Within r²SCAN with HSE06 band edges, an Yb/CdTe(001) Schottky junction (remark: this method failed a lab check: a barrier's change between two contacts on one III–V crystal; this method failed a lab check: a barrier's change between two nitrides or other such compounds on Si or Ge) is found to have a Schottky barrier height for electrons of -0.415 eV and a Schottky barrier height for holes of 1.66 eV.
a film of tetragonal FePt(100) on tetragonal HfO₂(001) was studied in r²SCAN+rVV10 (remark: this method failed a lab check: work of separation), where its work of separation per unit area equals 1.55 J m⁻².
Pm-3m YPd3(111) on P42/mnm MoO2(101) was studied in r²SCAN+rVV10, where its work of separation per unit area equals 2.28 J m⁻² and its minimum interfacial distance equals 2.28 angstrom.
Y₃ZrN₄ in Cmmm, #65 was studied in r2SCAN meta-GGA, where its work of adhesion Wad on Al(111) (r2SCAN) equals 1.11 J m⁻² and its r2SCAN wetting ratio with Al(111) equals 0.59.
a film of trigonal Ge₃N₄(10-10) on hexagonal MoSe₂(0001) was studied in r²SCAN+rVV10, where its work of separation per unit area equals 0.560 J m⁻², its minimum interfacial distance equals 2.54 angstrom and its interface dipole equals 1.12 eV.
a tetragonal CaCrO₄(101)/hexagonal MoSe₂(0001) stack was studied in r²SCAN+rVV10 with HSE06 band edges, where its valence-band offset (CaCrO₄ minus MoSe₂) equals -1.46 eV and its conduction-band offset (CaCrO₄ minus MoSe₂) equals 0.697 eV.
the hexagonal Re(10-10)/cubic PtAs₂(100) contact was studied in r²SCAN+rVV10 with HSE06 band edges (remark: this method failed a lab check: a barrier's change between two metals on one substrate), where its Schottky barrier height for electrons equals 0.304 eV.
Within r²SCAN+rVV10 with HSE06 band edges, the tetragonal CoPt(101)/orthorhombic GeF₂(101) contact (remark: this method failed a lab check: a barrier's change between two metals on one substrate) is found to have a Schottky barrier height for electrons of 2.33 eV and a Schottky barrier height for holes of 2.81 eV.
Im-3m V(110) on P-3m1 HfSe2(0001) was studied in r²SCAN+rVV10, where its minimum interfacial distance equals 2.41 angstrom and its interface dipole equals 0.0362 eV.
Within r2SCAN meta-GGA, GaMg on amorphous SiO2 (remark: a learned potential made the glass) is found to have a metal gate effective work function of 3.65 eV, a workfunction of the detached gate metal of 3.53 eV and a W_sep (unrelaxed) of 0.940 J m⁻².
Within r²SCAN+rVV10, for its lowest face, ZnO in F-43m is found to have a γs of 1.35 J m⁻² and a surface ionization energy of 6.10 eV.
a TaSi₂/AlSb(110) Schottky junction was studied in r²SCAN with HSE06 band edges (remark: this method failed a lab check: a barrier's change between two contacts on one III–V crystal; this method failed a lab check: a barrier's change between two nitrides or other such compounds on Si or Ge), where its Schottky barrier height for electrons equals 0.914 eV and its Schottky barrier height for holes equals 0.657 eV.
a rhombohedral Cr₂O₃(0001)/cubic MgS(100) stack, coincidence cell 2 was studied in r²SCAN+rVV10 with HSE06 band edges, where its valence-band offset (Cr₂O₃ minus MgS) equals -1.85 eV and its conduction-band offset (Cr₂O₃ minus MgS) equals -1.14 eV.
Within r²SCAN+rVV10 with HSE06 band edges, I41/amd MoB(001) on Pbam Bi2Al4O9(010) (remark: this method failed a lab check: a barrier's change between two metals on one substrate) is found to have a Schottky barrier height for electrons of 0.798 eV and a Schottky barrier height for holes of 3.06 eV.
Within r²SCAN+rVV10 with HSE06 band edges, the cubic Nb₃Sn(100)/orthorhombic GeAsSe(001) contact (remark: this method failed a lab check: a barrier's change between two metals on one substrate) is found to have a Schottky barrier height for electrons of 1.65 eV and a Schottky barrier height for holes of 0.632 eV.
Within r²SCAN+rVV10 with HSE06 band edges, the tetragonal Ni₃P(110)/tetragonal BaHI(001) contact (remark: this method failed a lab check: a barrier's change between two metals on one substrate) is found to have a Schottky barrier height for electrons of 1.60 eV and a Schottky barrier height for holes of 1.89 eV.
Within r²SCAN+rVV10, a film of orthorhombic Rb₂PtS₂(001) on orthorhombic Y₃GaO₆(110) is found to have a work of separation per unit area of 0.907 J m⁻², a minimum interfacial distance of 2.69 angstrom and an interface dipole of -1.87 eV.
P212121 BeO2H2(001) on P42/mnm SnO2(100), fit 2 was studied in r²SCAN+rVV10, where its work of separation per unit area equals 1.48 J m⁻², its minimum interfacial distance equals 1.56 angstrom and its interface dipole equals -1.41 eV.
a film of cubic Al(110) on cubic NbFeSb(110) was studied in r²SCAN+rVV10 (remark: this method failed a lab check: work of separation), where its work of separation per unit area equals 2.36 J m⁻².
Within r²SCAN+rVV10, a film of tetragonal ZrO₂(001) on cubic AgBr(100) is found to have a work of separation per unit area of 0.454 J m⁻², a minimum interfacial distance of 2.42 angstrom and an interface dipole of -0.272 eV.
an orthorhombic NdBO₃(011)/tetragonal SnO₂(101) stack was studied in r²SCAN+rVV10 with HSE06 band edges (remark: 4f levels left out), where its valence-band offset (NdBO₃ minus SnO₂) equals 0.333 eV and its conduction-band offset (NdBO₃ minus SnO₂) equals 3.90 eV.
Within r²SCAN+rVV10, P3121 Te(10-10) on F-43m InP(100) is found to have a minimum interfacial distance of 2.49 angstrom and an interface dipole of -0.630 eV.
a film of cubic Au(111) on HfO₂(210) (Pca2₁) was studied in r²SCAN+rVV10, where its minimum interfacial distance equals 2.23 angstrom and its interface dipole equals 0.364 eV.
P-4m2 InGaSb2(100) [zincblende (110)] on F-43m ZnSe(110) was studied in r²SCAN+rVV10 with HSE06 band edges, where its valence-band offset (InGaSb₂ minus ZnSe) equals 1.32 eV and its conduction-band offset (InGaSb₂ minus ZnSe) equals -0.911 eV.
Within r²SCAN+rVV10, a film of cubic Ag(111) on cubic Cs₂SnCl₆(111) is found to have a minimum interfacial distance of 3.00 angstrom and an interface dipole of 0.546 eV.
Within r²SCAN+rVV10, Cmcm SrSn(001) on Fm-3m Rb2S(111), fit 2 is found to have a minimum interfacial distance of 2.87 angstrom and an interface dipole of 2.13 eV.
Within r²SCAN+rVV10 with HSE06 band edges, a monoclinic Ga₂O₃(100)/tetragonal Ba₂ZrO₄(001) stack is found to have a valence-band offset (Ga₂O₃ minus Ba₂ZrO₄) of -1.07 eV and a conduction-band offset (Ga₂O₃ minus Ba₂ZrO₄) of -1.51 eV.
Within r²SCAN+rVV10 with HSE06 band edges, a rhombohedral Ca₂PI(0001)/hexagonal BN(0001) stack is found to have a valence-band offset (Ca₂PI minus BN) of 1.26 eV and a conduction-band offset (Ca₂PI minus BN) of -1.93 eV.
Within r²SCAN+rVV10, Im-3m Na(100) on Pm-3m BaNbO3(100) is found to have a work of separation per unit area of 1.05 J m⁻², a minimum interfacial distance of 2.54 angstrom and a work function difference (Na minus BaNbO₃) of 0.138 eV.
I4/mmm In(101) on C2/m NbAs2(20-1), fit 4 was studied in r²SCAN+rVV10, where its work of separation per unit area equals 1.37 J m⁻², its minimum interfacial distance equals 2.73 angstrom and its work function difference (In minus NbAs₂) equals -1.18 eV.
Within r²SCAN+rVV10 with HSE06 band edges, the cubic NiSi₂(111)/trigonal HfS₂(0001) contact (remark: this method failed a lab check: a barrier's change between two metals on one substrate) is found to have a Schottky barrier height for electrons of 0.209 eV and a Schottky barrier height for holes of 1.64 eV.
a film of rhombohedral Ti₂O₃(0001) on tetragonal InGaSb₂(100) [zincblende (110)] was studied in r²SCAN+rVV10 (remark: this method failed a lab check: work of separation), where its work of separation per unit area equals 1.25 J m⁻².